When a (101) slab of VMo2B2 [P4/mbm] (9.6 Å slab) is calculated with r2SCAN, the surface energy is 3.7 J/m².